{"formula": "ZnEt₂ on the pristine GaSb(110) surface", "case": "coverage 0.63 per nm², intact", "xc": "RPBE-D3//r2SCAN+rVV10", "remark": "the same calculation in r2SCAN+rVV10 missed its lab check; at best metastable, as a reacted form is lower in r2SCAN+rVV10", "adsorbate binding energy E_b (more negative = stronger binding) [eV]": -0.68}
{"formula": "amorphous indium gallium zinc oxide with an atomic ratio of In:Ga:Zn = 1:4:1", "case": "O atom (neighbours Ga at 1.81 Å (which has 4 O), Zn at 1.89 Å (4 O), Zn at 1.98 Å (5 O)), defect-free, quenched sample 5, 1 eV broadening, energy scale calibrated to ZnO's measured peak", "xc": "r2SCAN with half a core hole", "remark": "not checked against measurements; a learned potential made the glass", "X-ray absorption cross-section σ at O K-edge peak 1 of 4 [Mb]": 1.18, "oxygen K-edge photoabsorption cross section at peak 2 of 4 [Mb]": 0.97, "photoabsorption cross-section σ at the 3rd of 4 O K-edge peaks [Mb]": 0.64, "maximum cross-section of the 4th of 4 peaks in the O K-edge absorption spectrum [Mb]": 0.43}
{"formula": "gallium zinc oxide (amorphous, 1 Ga per 1 Zn)", "case": "O atom (bonded to 2 Ga and 1 Zn; 3.60 Å from the defect) at an O vacancy holding one H (charge +1; as H on metal; the missing O was bonded to 2 Ga and 1 Zn; nearest metals Ga at 1.6 Å, Ga at 2.0 Å, Zn at 2.5 Å, Zn at 3.1 Å and Zn at 3.3 Å)", "xc": "LAK on r2SCAN geometries", "remark": "such values missed their lab check; a learned potential made the glass", "¹⁷O quadrupole coupling constant (C_Q) [MHz]": 4.35}
{"formula": "zinc-blende ZnS", "sg": "F-43m", "case": "Ti(i) center", "xc": "DD-RSH-CAM", "remark": "a lower state may be missing; this method missed its lab check on levels", "full width at half maximum of the emission band at 300 K for hole capture at charge +1 [eV]": 0.33}
{"formula": "indium arsenide", "case": "Cl(As) center, charge +2", "xc": "HSE06 (partly with r2SCAN force constants) + T-matrix", "remark": "not checked against measurements; the defect's scattering is probably a little low; a charged defect's resonance can depend on the cell's size", "lowest phonon scattering resonance frequency (sharp or broad) from phase-shift analysis [THz]": 1.2}
{"formula": "tungsten carbide", "sg": "P-6m2", "case": "Sn diffusion via vacancies, on C's site, paired with a vacancy of C", "xc": "optB86b-vdW on r2SCAN geometries", "remark": "not checked against measurements", "vacancy–solute binding energy, positive for attraction [eV]": 0.40}
{"formula": "4H-silicon carbide", "sg": "P63mc", "case": "(F(C) + Mg(Si)) complex, 4H polytype, charge +1, on the Si site with 4 C at 1.88 to 1.89 Å and the C site with 4 Si at 1.88 to 1.90 Å", "xc": "r2SCAN", "C Bader charge averaged over 2 atoms located 3.6 Å from the center of the defect [e]": -2.74, "C Bader charge averaged over 2 atoms located 3.9 Å from the center of the defect [e]": -2.73, "Si Bader charge averaged over 2 atoms located 3.9 Å from the center of the defect [e]": 2.75, "Si Bader charge (one atom, 4.0 Å from the defect center) [e]": 2.73}
{"formula": "monoclinic hafnium oxide", "sg": "P21/c", "case": "(In(Hf) + Zr(Hf)) complex, charge 0, spin 1/2, about C1 symmetry, nucleus: Zr with 7 O at 2.02 to 2.27 Å, part of the defect, 3.87 Å from the atom with the most spin", "xc": "HSE06", "remark": "the isotropic part is numerically unsure by about 3 MHz; the isotropic part lacks core polarization", "⁹¹Zr Fermi contact term A_iso [MHz]": 0.39}
{"formula": "silicon (100) surface, initially bare with p(2×2) buckled dimers, with 10.2 × 10¹⁴ I atoms/cm² adsorbed", "case": "reaction I(g) → I(surface), 1.18 nm² cell", "xc": "RPBE//r2SCAN+rVV10", "remark": "r2SCAN+rVV10 missed its lab check on metals; a rebuilt layer, which a real surface needn't reach", "mean differential reaction energy over the range from zero to this coverage [eV]": -1.74}
{"formula": "α-cristobalite SiO2(101) with 4.9 single silanols per nm²", "case": "band of the Si-O stretch of OH bonded to Si (mixed with the motion of the slab's own bonds; the lower in wavenumber of 2 such; 2 modes per cell) at the reacting site after the step O-H* + SiMe3(NEt2) → O-SiMe2(NEt2)* + CH4, 1.6 nm² cell", "xc": "rev-vdW-DF2", "remark": "such values missed their lab check in r2SCAN+rVV10; the product may have lower forms", "intensity-weighted mean harmonic frequency [cm-1]": 883}
{"formula": "reconstructed a-Si3N4 surface with NH2 and NH groups, further modified with 3.4 HF per nm²", "case": "recoil ejection of Si from the surface, kick along the outward normal to the Si atom and not to its ligands, which has 3 Si-N and 1 Si-F bonds to the surface or its ligands and lies 2.02 Å below the highest atom, 1.16 nm² cell at 0 K, one trajectory after a recoil of 19.0 eV, the departing fragment being the kicked atoms with any ligands that hung on them, less any that have broken away", "xc": "r2SCAN molecular dynamics", "remark": "a learned potential made the glass", "force pulling the departing fragment back at t = 11.15 fs [eV/Å]": 4.58, "force pulling the departing fragment back at t = 23.89 fs [eV/Å]": 1.99, "force pulling the departing fragment back at t = 38 fs [eV/Å]": 1.95, "force pulling the departing fragment back at t = 54.08 fs [eV/Å]": 1.34, "force pulling the departing fragment back at t = 72.73 fs [eV/Å]": 0.60, "force pulling the departing fragment back at t = 91.89 fs [eV/Å]": 0.70}
{"formula": "Cu(Me-amd) adsorbed on Al-terminated θ-CuAl2(001) precovered with 2.2 Me-amd per nm²", "case": "1.83 nm² cell, Me-amd: N,N'-dimethylacetamidinate", "xc": "RPBE//rev-vdW-DF2", "remark": "the same calculation in rev-vdW-DF2 missed its lab check on clean surfaces; the surface itself rearranges; it may split as it lands; an adsorbed state may be short-lived; the layer has a lower arrangement that the search missed; the clean surface's cell may differ in width", "shift in adsorption energy vs. the clean surface (positive if weaker) [eV]": 1.42}
{"formula": "AlN(10-10), with one OH on each top Al and one H on each top N", "case": "etch step *Al + *NH2 + HCl(g) → *Al-Cl + NH3(g) (HCl turning NH2 into NH3; once the site has reacted with 1 HCl), 0.93 nm² cell", "xc": "r2SCAN+rVV10", "remark": "the path doesn't form the gaseous product; the surface is metastable, as it has a lower form", "change in zero-point energy from the adsorbed reactant to the transition state [eV]": -0.09, "zero-point vibrational energy (ZPVE) contribution to the transition state energy relative to isolated reactants [eV]": -0.04}
{"formula": "monoclinic (P21/c) HfO2 with Sr on 3.12% of the cation sites and W on 3.12% of the cation sites", "case": "stress-free, one quasi-random Hf30SrWO64 cell", "xc": "r2SCAN", "remark": "not checked against measurements", "computed electronic band gap (counting any defect levels) [eV]": 2.65}
{"formula": "indium gallium oxide (amorphous, 2 In per 1 Ga)", "case": "O atom (neighbours In at 2.05 Å (which has 5 O), In at 2.13 Å (6 O), In at 2.17 Å (6 O)), defect-free, quenched sample 6", "xc": "HSE06 ΔSCF on r2SCAN geometries", "remark": "not checked against measurements; a learned potential made the glass", "E_B(O 1s) − ⟨E_B(O 1s, defect-free film)⟩ [eV]": -0.24}
{"formula": "m-zirconia", "case": "(Al(Zr) + Sr(Zr)) complex, charge -3, atom: O with 1 Al at 1.81 Å, 1 Zr at 2.02 Å and 1 Sr at 2.39 Å, 1.8 Å from the defect", "xc": "r2SCAN ΔSCF", "remark": "such values missed their lab check", "O 1s XPS chemical shift vs. the equivalent site in the defect-free crystal [eV]": -1.26, "O 1s core-level binding energy shift relative to the average over O sites in the perfect crystal [eV]": -1.48, "initial-state term of ΔE_B(O 1s) (defective minus perfect crystal, same site) [eV]": -1.51, "final-state contribution to the O 1s core-level shift relative to the same site in the perfect crystal [eV]": 0.25}
{"formula": "the reaction Al(CH3)3Cl* → Al(CH3)2Cl* + CH3* on Ni(111)", "xc": "harmonic transition-state theory on r2SCAN+rVV10//rev-vdW-DF2", "remark": "the same calculation in rev-vdW-DF2 missed its lab check on barriers; a bond is so stretched that an adsorbate may be little more than its pieces; a pose with a barely broken bond is lower; only an estimate, as no saddle converged", "log10 of the reverse rate coefficient in s⁻¹ per surface site at 300 °C, for unit coverages of the reacting species": 9.2}
{"formula": "zinc-blende Si0.5Ge0.5", "case": "(Sn(Ge) + H(i)) complex, an ordered alloy, charge 0, spin 1/2, about C3v symmetry", "xc": "r2SCAN on HSE06 geometries", "remark": "this charge is never the stable one; sensitive to the k-mesh", "total spin population on the Ge atoms [electrons]": 0.34, "total spin population on the H atoms [electrons]": 0.05, "total spin population on the Si atoms [electrons]": 0.41, "total spin population on the Sn atoms [electrons]": 0.21}
{"formula": "lone zirconium atom on a free-standing one-layer 1H-MoSe2 membrane with a small pore of two neighbouring missing Se columns", "case": "where it lands", "xc": "r2SCAN+rVV10", "Q_B(Zr) [e]": 1.39, "Hirshfeld-partitioned spin magnetization on Zr [Bohr magnetons]": 0.00, "total magnetic moment [Bohr magnetons]": 0.0, "shortest zirconium–molybdenum distance [Å]": 2.65, "shortest zirconium–selenium distance [Å]": 2.65}
{"formula": "an extra Mo atom in amorphous Ge2As3Se5", "case": "charge +3, Fermi level at mid-gap, mean over cells' lowest sites", "xc": "r2SCAN+rVV10 on r2SCAN geometries", "remark": "not checked against measurements; a learned potential made the glass; the guest binds to a flaw of the glass in some cells", "formation energy in the Mo-rich limit (bulk Mo reference) [eV]": 1.83, "formation energy with μ_Mo set to the energy of an isolated Mo atom [eV]": -4.15}
{"formula": "an extra W atom in amorphous Si3N4", "case": "charge +1, mean over cells", "xc": "r2SCAN", "remark": "a learned potential made the glass; the guest binds to a flaw of the glass in some cells", "q_Bader(W) at the starting point of migration [e]": 1.07, "total spin moment at the initial state (IS) of the hop [Bohr magnetons]": 1.5, "closest-atom distance from W at the starting site for migration [Å]": 2.02, "E_strain(IS) of the amorphous host, migration [eV]": 5.06}
{"formula": "bare Au(111)", "case": "ordered monolayer of the thiol C11H24OS (R-SH → RS* + ½ H2, R = 11-hydroxyundecyl), 4.58 molecules per nm², 1 per cell", "xc": "rev-vdW-DF2", "remark": "this kind of calculation missed its lab check; without the metal adatoms that real thiolates bind; without the herringbone reconstruction", "SAM thickness (uncoated surface's top atom to molecules' top atom, H atoms excluded) [Å]": 13.4}
{"formula": "normal Al-O bond near the interface of a-Al2O3 on a-SiO2", "case": "0.6 Å into the amorphous Al2O3 from interface 1, total charge 0, reaction: among the atoms of Al-O + HF, a step that breaks Al-O, Al-O, Al-F and O-H and forms Al-F, Al-F, O-H and O-H", "xc": "r2SCAN+rVV10", "remark": "one path at one site in one model; not checked against measurements", "energy change of the reaction (products minus reactants) [eV]": 0.47}
{"formula": "HfZrO4", "sg": "Pc", "case": "Ga on Hf's site next to La on Hf's site, polar orthorhombic phase, Hf and Zr in alternate (001) planes, charge -1, spin 1/2, about C1 symmetry, nucleus: O with 2 Hf at 2.07 to 2.12 Å and 1 Zr at 2.15 Å, 2.62 Å from the atom with the most spin", "xc": "r2SCAN on HSE06 geometries", "remark": "this charge is never the stable one", "¹⁷O C_Q [MHz]": 1.38, "net spin within the atom's Voronoi cell [electrons]": 0.050}